Computed values

[hybrid DFT (HSE06)] AuLaTe2 (Pc): E_form = -1.11 eV atom⁻¹
[DFT-PBEsol] Co6NiPt (Pmm2): E_form = -0.01 eV atom⁻¹
[DFT (r2SCAN)] RhAg3Cu4 (P2/m): E_form = 0.17 eV atom⁻¹
[DFT-PBEsol] AuP2Si4 (C2/m): E_form = 0.01 eV atom⁻¹
[WC] Au4Ca5Mg (P4/mmm) (remark: doubtful: it includes the strain energy of another functional's geometry): E_form = -0.59 eV atom⁻¹
[DFT-PBEsol] Al2Ga2N7Y3 (R3m): E_form = -1.03 eV atom⁻¹
[DFT (r2SCAN)] AuSe2Sr (C2/m) (remark: doubtful: the cells may differ in a second way, such as a distortion that only some of them made, so their differences needn't come from the stated change): E_form = -0.94 eV atom⁻¹
[OFR2] A15 Mo3Si (Pm-3n): E_form = -0.31 eV atom⁻¹ [measured: formation enthalpy -113 kJ/mol]
[DFT (LDA)] C4ScZr (P6/mmm): E_form = 0.45 eV atom⁻¹
[vdW-DF-cx] Sr5Ag (P4/mmm) (remark: doubtful: it includes the strain energy of another functional's geometry): E_form = -0.07 eV atom⁻¹
[DFT-PBEsol] AgAl2Ni (Pmma): E_form = -0.36 eV atom⁻¹
[DFT-PBEsol] GaKS4Si (I-4), I-4 configuration, 33% heteroatomic pairs: E_form = -0.82 eV atom⁻¹